## Au<sub>4</sub>In intermetallic (Imma)
HSE03 results
theoretical E<sub>gap</sub>: 0.00 eV

## TaCo<sub>5</sub>Al<sub>4</sub> intermetallic (P4/mmm), external pressure of 12 GPa
r2SCAN meta-GGA results
DOS near E<sub>F</sub> (about ±0.2 eV): 0.315 states/eV per atom

## lanthanum gallium antimonide (LaGa<sub>2</sub>Sb) (P4/mmm)
DFT (PBEsol) results
mean atomic volume: 23.2 Å^3/atom

## gold(III) chloride (AuCl<sub>3</sub>) (P2<sub>1</sub>/c), shear strain of +1.5% between the [001] and [010] directions
GW (G0W0@r²SCAN) results
theoretical E<sub>g</sub> (direct): 3.251 eV
median optical transition energy: 7.796 eV

## CrRh intermetallic (Pmma), shear strain of +1.8% between the [010] and [001] directions
r2SCAN meta-GGA results
average nearest-neighbour interatomic distance: 2.542 Å
min. Rh–1NN distance: 2.545 Å
distance from Rh to its farthest first-shell neighbor: 2.767 Å

## Cs3K2AgSb2 (R-3m), -2.4% biaxial strain in the (10-10) plane
HSE06 hybrid DFT results
(10-10) out-of-plane strain: 1.423 %

## Sc2NiAlO6 (R3)
CHGNet 0.3.0 (machine-learned potential) results
mean atomic volume: 10.5 Å^3/atom

## NiCu6 (R-3m)
DFT (PBEsol) results
formation enthalpy: 0.04 eV per atom